Calculated properties

Q: What does r2SCAN give for EuCuOSe in P4/nmm?
A: The λ at the reflectance dip is 530 nm and the reflectivity at the bottom of the spectral dip is 15 %.

Q: What does r2SCAN give for Ba2Ga3Sn in Fmmm?
A: The λ at the reflectance dip is 520 nm and the reflectivity at the bottom of the spectral dip is 37 %.

Task: estimate the r2SCAN result for Ti$_{3}$Co$_{2}$Zn in P4/mmm.
Answer: λ at the reflectance dip 550 nm and reflectivity at the bottom of the spectral dip 46 %

Task: estimate the r2SCAN result for Zr$_{2}$Rh$_{2}$Cu$_{2}$InAl in P$\bar{4}$m2.
Answer: λ at the reflectance dip 640 nm and reflectivity at the bottom of the spectral dip 37 %

Task: estimate the r2SCAN result for Ca$_{3}$RhIn$_{3}$Ge$_{2}$ in P$\bar{6}$2m.
Answer: λ at the reflectance dip 420 nm and reflectivity at the bottom of the spectral dip 44 %

Task: estimate the r2SCAN result for YNiIn$_{5}$ in P4/mmm.
Answer: λ at the reflectance dip 740 nm and reflectivity at the bottom of the spectral dip 60 %

Task: estimate the r2SCAN result for ScAg3In in Cmcm.
Answer: λ at the reflectance dip 450 nm and reflectivity at the bottom of the spectral dip 48 %

Task: estimate the r²SCAN+rVV10 result for Ba$_{3}$IrZn in P2$_{1}$/m.
Answer: λ at the reflectance dip 650 nm and reflectivity at the bottom of the spectral dip 42 %